Calculated properties

Compound	System	Theory	Remark	log10 uptake rate on Mo(110) minus log10 uptake rate on InGaZnO₄ at 150 °C	log10 uptake rate on Mo(110) minus log10 uptake rate on InGaZnO₄ at 250 °C	log10 uptake rate on Mo(110) minus log10 uptake rate on InGaZnO₄ at 350 °C
clean Mo(110) compared with amorphous InGaZnO₄ with an OH density of 6.9 nm⁻²	initial uptake of Mo(CO)6 with no inhibitor, precursor supplied at 10 Pa	transition-state theory on r2SCAN+rVV10 (no better than guessing on published processes)	this method missed its lab check on sticking probabilities; first steps on ideal surfaces, not a film's selectivity; one patch of a glass that a learned potential made; the slab has a lower form; this approach missed its lab check on selectivity; uptake on Mo(110) may be too high	8.7	7.9	7.2